First-principles data

Crystal; Space group; System; Functional; Remark; Result
Ti3AlC(001)/m-HfO2(001)/Ti3AlC(001) MIM structure; -; "O atom (bonded to 1 Ti at 1.90 Å and 2 Hf at 2.02 to 2.04 Å; 1.8 Å into the monoclinic HfO2(001) from the electrode's outer plane) in a stack"; PBEsol ΔSCF on r2SCAN geometries; "atoms' shifts narrowly missed their lab check; one small model of the interface; the stack's own moments are left out; the oxide's binding energies are probably too high"; binding energy of the oxygen 1s core level from the Fermi energy, calibrated using one experimental line 531.11 eV
otherwise H-passivated (110) surface of Ge; -; band of the scissor of SiH2 bonded to Ge and Si (one mode per cell) at the reacting site after the step Si2H6(g) → Si2H5* + H* (at two bonded surface atoms (bare Ge and bare Ge)), 1.4 nm² cell; r2SCAN+rVV10; "not checked against measurements; this method's intensities are noisy on Si and Ge, and weak ones by twofold or more; the product may have lower forms"; infrared intensity per cell for polarization perpendicular to the surface 7.3 km/mol
wurtzite ZnO; P6_3mc; lead-on-zinc substitution; r2SCAN with HSE06 band edges; -; "zero-phonon line energy E_ZPL for capture of a hole by the defect with charge 0 1.48 eV; lattice relaxation energy for hole capture by the 0 charge state 0.62 eV; average phonon energy for hole capture in charge state 0 47 meV; lower-bound Huang-Rhys factor for capture of a hole by the defect with charge 0 13.1; classical barrier height E_b for nonradiative h⁺ capture at q = 0 0.30 eV; emission FWHM at 300 K for hole capture in charge state 0 0.47 eV"
amorphous In-Zn oxide (In:Zn = 1:1); -; "O atom (neighbours Zn at 1.94 Å (which has 4 O), In at 2.09 Å (5 O), In at 2.24 Å (6 O), Zn at 2.27 Å (4 O); 1.68 Å from the defect) at an O vacancy (charge +2; the missing O was bonded to 1 In and 3 Zn; nearest metals Zn at 1.9 Å, In at 2.1 Å, Zn at 2.2 Å, Zn at 3.1 Å and Zn at 3.2 Å)"; LAK ΔSCF on r2SCAN geometries; "not checked against measurements; a learned potential made the glass; without the cell's charged background, about 0.2 eV higher per unit of positive charge"; XPS chemical shift ΔE_b of the O 1s level relative to its mean in the defect-free film 0.69 eV
InGaZnO4 with an amorphous structure; -; O atom (neighbours In at 2.08 Å (which has 5 O), In at 2.11 Å (5 O), In at 2.14 Å (6 O)), defect-free, quenched sample 4, 1 eV broadening, energy scale calibrated to ZnO's measured peak; LAK with a full core hole on r2SCAN geometries; "not checked against measurements; a learned potential made the glass"; "X-ray absorption cross-section σ at O K-edge peak 1 of 3 0.81 Mb; σ_peak (O K-edge, 2nd of 3 peaks) 0.79 Mb; O K-edge absorption cross section at the 3rd of 3 peaks 0.36 Mb"
diamond cubic Si; -; arsenic–vacancy pair (E center), net spin 0 μB at charge +1 and 1 μB at charge 0; r²SCAN; such values missed their lab check; "E(q = +1, R_eq of q = 0) − E(q = +1, R_eq of q = +1) 0.11 eV; Huang–Rhys factor for lattice relaxation after the charge-state change 0 → +1, evaluated in charge state +1 9.3; effective phonon energy ħΩ in charge state +1, along the +1/0 configuration coordinate 12 meV; E(q = 0, R_eq of q = +1) − E(q = 0, R_eq of q = 0) 0.15 eV; Huang–Rhys factor for lattice relaxation after the charge-state change +1 → 0, evaluated in charge state 0 12; effective phonon energy ħΩ in charge state 0, along the +1/0 configuration coordinate 13 meV"
second transition state in the aqueous cleavage of the Ge-Ge bond of Ge(GeH3)F2-GeH3 (a cluster model of germanium) by HF2⁻; -; "3 further explicit waters, etchant at 1 mol/L, associative path; at this point: Ge-F forms, Ge-Ge breaks and H transfer"; B3LYP-D4/C-PCM; the vibrations don't confirm a saddle; "length of the Ge–Ge bond to the leaving group 3.748 Å; imaginary frequency (absolute value) 29 cm^-1; length of the partially formed Ge-F bond 2.711 Å; ∠(forming bond, bond to LG) 94 degrees"
organosilicate glass (SiCOH) with one methyl group to each Si (modelled as Si22C22O33H66); -; reaction Si-O + HBr → Si-Br + H-O of one molecule with one Si-O bond, at one 1.63 Å bond picked as typical, with the attacked Si bonded to 3 O and 1 C, and the leaving O to 2 Si at an angle of 148° to the bond; r2SCAN on r2SCAN+rVV10 geometries; "not checked against measurements; the glass is a bond-switching model"; initial-state energy (molecule next to the bond) referenced to the free gas and the bare glass 0.05 eV
decomposition of surface-bound SiF2 to surface-bound SiF and F on Mo(110) with 10.7 coadsorbed O atoms per nm²; -; 1.12 nm² cell; harmonic transition-state theory on optB88-vdW//rev-vdW-DF2; "the same calculation in rev-vdW-DF2 missed its lab check on clean surfaces' barriers; the layer rearranges into a higher form than its reference, and a lower one may exist; the layer has a lower arrangement that the search missed"; "log10 of the rate constant of the forward reaction in s⁻¹ at 200 °C 4.3; log10 of the rate constant of the forward reaction in s⁻¹ at 300 °C 5.7; log10 of the rate constant of the forward reaction in s⁻¹ at 400 °C 6.7"
fluorine-on-oxygen substitutional defect in amorphous indium-gallium-zinc oxide (In:Ga:Zn molar ratio of 4:2:3); -; at an O site originally bonded to Zn at 2.08 Å, In at 2.11 Å, In at 2.18 Å, In at 2.21 Å; HISS; "a learned potential made the glass; not checked against measurements; one site in one model"; (+1/-1) CTL below the CBM -0.73 eV
gaseous SiPhCl2; -; name: dichloro(phenyl)silicon; ωB97X-D3(BJ); -; "distance between the central Si atom and a coordinating C atom 1.856 Å; distance between the central Si atom and a coordinating Cl atom 2.054 Å; bond angle ∠(C–Si–Cl) 110 degrees; chlorine–silicon–chlorine angle 109 degrees"
model structure 4 for the SiO2-on-Si(001) system; -; "O atom (bonded to 3 Si at 1.74 to 1.83 Å; 1.8 Å from the defect's centre; 6.1 Å into the amorphous SiO2 from the interface) at a Si dangling bond (backed by three O) (charge +1; 4.3 Å into the amorphous SiO2 from the interface) in a stack"; HSE06 ΔSCF; "atoms' shifts narrowly missed their lab check; one small model of the interface"; O 1s core-level shift (CLS) referenced to the same atom in the defect-free cell 2.91 eV
polar orthorhombic ZrO2 whose cation sites are 6.25% Y and 3.12% Si, with 1.56% of the O sites vacant to compensate; -; stress-free, one quasi-random Zr29Y2SiO63 cell, uniform polarization reversal through the tetragonal structure; r²SCAN; "the same calculation in r2SCAN+rVV10 missed its lab check; real films switch at far lower fields"; "intrinsic coercive field for forward switching, from the steepest slope of the energy path 14.2 MV/cm; E_c (intrinsic, max. path slope, backward) 12.3 MV/cm"
gaseous TiH4; -; name: titanium tetrahydride; B2GP-PLYP-D3(BJ)//ωB97X-D3(BJ); not checked against measurements; "EA (vertical) 1.24 eV; adiabatic electron affinity E_ea 1.63 eV; vertical electron detachment energy of the anion 1.83 eV"
gaseous Rh(NMe2)3; -; name: tris(dimethylamido)rhodium; ωB97M-V//ωB97X-D3(BJ); -; "Rh 4d component of the MO emptied upon vertical ionization 68 %; Rh 5s component of the MO emptied upon vertical ionization 16 %; N 2p component of the MO emptied upon vertical ionization 10 %; √⟨r²⟩ of the orbital emptied upon vertical ionization 1.4 Å"
aqueous Nb-O scission with H3PO4 as the etching species (NbO(OH)2-ONbO(OH)2 cluster for Nb2O5); -; 3 further explicit waters, etchant at 1 mol/L, a path on which the metal first binds the new group; r2SCAN-D4/SMD//B3LYP-D4; "this method missed its lab check; the change with temperature is unreliable; rough, as its top isn't a saddle; the metal has fewer neighbors than in many solids, so may react far more easily than its film; the metal may hold too few waters; ωB97M-V's barriers on metals are below measured ones; forms with a further bridge, which can be much lower, were left out"; "per-bond log10 TST rate (rate in s⁻¹) for 1 M etchant at T = 80 °C 7.0; per-bond log10 TST rate (rate in s⁻¹) for 1 M etchant at T = 160 °C 8.0"